[optB88-vdW//rev-vdW-DF2] Ni(dmap)2 adsorbed on Ni/Si-terminated NiSi(111) precovered with 2.6 Si per nm², 1.54 nm² cell, dmap: 1-dimethylamino-2-propoxide (remark: the same calculation in rev-vdW-DF2 missed its lab check on clean surfaces; an adsorbed state may be short-lived; the clean surface was searched harder than the layer; it binds differently on the clean surface): adsorption energy penalty vs. the clean surface (positive = weaker binding) = 2.83 eV
[r2SCAN+rVV10//rev-vdW-DF2] adsorbed CH on tetragonal WSi2(112) (Si termination, 4.8 Cl/nm² preadsorbed), simulation cell of 1.24 nm² in the surface plane (remark: the same calculation in rev-vdW-DF2 missed its lab check on clean surfaces; the surface itself rearranges): adsorption energy penalty vs. the clean surface (positive = weaker binding) = 0.11 eV
[RPBE//rev-vdW-DF2] SiCl4 adsorbed on Si-terminated tetragonal MoSi2(112) precovered with 2.4 (CH3)3CN per nm², 1.65 nm² cell (remark: the same calculation in rev-vdW-DF2 missed its lab check on clean surfaces; the clean surface's cell may differ in width): adsorption energy penalty vs. the clean surface (positive = weaker binding) = 0.09 eV
[rev-vdW-DF2] HCHO adsorbed on Ru(0001) precovered with 1.3 hfac per nm², 1.59 nm² cell, hfac: hexafluoroacetylacetonate (remark: this method missed its lab check on clean surfaces; the clean surface's cell may differ in width): adsorption energy penalty vs. the clean surface (positive = weaker binding) = -0.05 eV
[RPBE//rev-vdW-DF2] SiH3N(CH3)2 adsorbed on Si-terminated CoSi2(111) precovered with 4.0 (Cp) per nm², simulation cell of 1.49 nm² in the surface plane (remark: the same calculation in rev-vdW-DF2 missed its lab check on clean surfaces; an adsorbed state may be short-lived; the layer has a lower arrangement that the search missed; the clean surface's cell may differ in width; it binds differently on the clean surface): adsorption energy penalty vs. the clean surface (positive = weaker binding) = 0.21 eV
[rev-vdW-DF2] Cu(hfac)(cod) adsorbed on Al-terminated θ-CuAl2(001) precovered with 1.6 hfac per nm², 1.83 nm² cell, cod: 1,5-cyclooctadiene, hfac: hexafluoroacetylacetonate (remark: this method missed its lab check on clean surfaces; the surface itself rearranges; the layer rearranges into a higher form than its reference, and a lower one may exist; an adsorbed state may be short-lived; it may split as it lands; a bond is so stretched that an adsorbate may be little more than its pieces; the clean surface was searched harder than the layer; it binds differently on the clean surface): adsorption energy penalty vs. the clean surface (positive = weaker binding) = 0.59 eV
[RPBE//rev-vdW-DF2] NO/Ir(111) precovered with hfac at a density of 1.9 nm⁻², 1.61 nm² cell, hfac: hexafluoroacetylacetonate (remark: the same calculation in rev-vdW-DF2 missed its lab check on clean surfaces; the clean surface's cell may differ in width): adsorption energy penalty vs. the clean surface (positive = weaker binding) = 0.21 eV
[RPBE//rev-vdW-DF2] IrF6 on the Si-terminated IrSi(011) surface (axes b < a < c) with a precoverage of 7.6 Cl per nm², simulation cell of 1.57 nm² in the surface plane (remark: the same calculation in rev-vdW-DF2 missed its lab check on clean surfaces; it may split as it lands): adsorption energy penalty vs. the clean surface (positive = weaker binding) = 3.04 eV
[r2SCAN+rVV10//rev-vdW-DF2] hydrogen adatom on the (211) face of rhodium with a pre-existing adlayer of 2.2 2,4-pentanedionate ligands per nm², 1.78 nm² cell, acac: acetylacetonate (remark: the same calculation in rev-vdW-DF2 missed its lab check on clean surfaces; the slab's lower magnetic state isn't used; the clean surface's cell may differ in width): adsorption energy penalty vs. the clean surface (positive = weaker binding) = 0.16 eV
[RPBE//rev-vdW-DF2] SiH3SiH2(ads) on F-precovered Mo(321) with an F areal density of 10.8 × 10^14 cm⁻², simulation cell of 1.11 nm² in the surface plane (remark: the same calculation in rev-vdW-DF2 missed its lab check on clean surfaces; an adsorbed state may be short-lived; an adsorbate has partly split): adsorption energy penalty vs. the clean surface (positive = weaker binding) = 2.64 eV
[rev-vdW-DF2] H2 adsorbate on the IrAl(110) slab with mixed Al–Ir termination and a pre-existing H adlayer of 11.7 atoms/nm², simulation cell of 1.02 nm² in the surface plane (remark: this method missed its lab check on clean surfaces; it may split as it lands): adsorption energy penalty vs. the clean surface (positive = weaker binding) = -0.02 eV
[r2SCAN+rVV10//rev-vdW-DF2] SiH2Cl2 on Si-terminated TaSi2(10-12) with a preadsorbed N(CH3)2 density of 3.9 × 10¹⁴ cm⁻², simulation cell of 1.53 nm² in the surface plane (remark: the same calculation in rev-vdW-DF2 missed its lab check on clean surfaces; an adsorbed state may be short-lived; it may split as it lands; it binds differently on the clean surface): adsorption energy penalty vs. the clean surface (positive = weaker binding) = 0.53 eV